First-principles data

DFT-LDA predicts that TiSiC2 (P-4m2) (-1.5% uniaxial strain along [110]) has a strain energy Es of 0.647 meV per atom and a uniaxial normal stress (compression negative) of -1.052 GPa.
r²SCAN predicts that ZnCaOS (P63mc) (+1.5% uniaxial strain along [11-20]) has a strain energy Es of 1.246 meV per atom and a uniaxial normal stress (compression negative) of 1.531 GPa.
PET-OMat-S (machine-learned potential) gives W3Te4 (P63/m) (+3% uniaxial strain along [1-100]) a strain energy Es of 6.571 meV per atom and a uniaxial normal stress (compression negative) of 2.630 GPa.
PET-MAD-S 1.6 (machine-learned potential) predicts that hexagonal GaN (+3% biaxial strain in the (10-10) plane, other dimensions held) has a strain energy Es of 27.53 meV per atom and a mean in-plane normal stress in the tension-positive convention of 12.09 GPa.
r2SCAN+SOC predicts that Pt2CsFr3H4 (Amm2) (+3% biaxial strain in the (100) plane) has a strain energy Es of 4.744 meV per atom and a mean in-plane normal stress in the tension-positive convention of 0.840 GPa.
r²SCAN predicts that ZnSiN2 (P3m1) (+1.5% uniaxial strain along [11-20], other dimensions held) has a strain energy Es of 2.317 meV per atom and a uniaxial normal stress (compression negative) of 4.930 GPa.
r2SCAN+D4 gives BeTe (P42/mnm) (+2% uniaxial strain along [110], other dimensions held) a strain energy Es of 2.418 meV per atom and a uniaxial normal stress (compression negative) of 1.646 GPa.
DFT-LDA predicts that Cs2P2SO5 (Imm2) (+2% biaxial strain in the (001) plane, other dimensions held) has a strain energy Es of 2.543 meV per atom and a mean in-plane normal stress in the tension-positive convention of 0.906 GPa.
PBEsol+D3 gives B1 CdS (-1% uniaxial strain along [111]) a strain energy Es of 0.577 meV per atom and a uniaxial normal stress (compression negative) of -0.922 GPa.
SevenNet-0 (machine-learned potential) predicts that CaSiTeO6 (P-6c2) (+4.5% uniaxial strain along [0001], other dimensions held) has a strain energy Es of 10.08 meV per atom and a uniaxial normal stress (compression negative) of 5.609 GPa.
rigid-ion Morse (force field) predicts that lime (CaO) (+3% uniaxial strain along [110]) has a strain energy Es of 5.179 meV per atom and a uniaxial normal stress (compression negative) of 4.073 GPa.
r²SCAN gives MgTe (F-43m) (+1.6% biaxial strain in the (001) plane, other dimensions held) a strain energy Es of 4.218 meV per atom and a mean in-plane normal stress in the tension-positive convention of 1.220 GPa.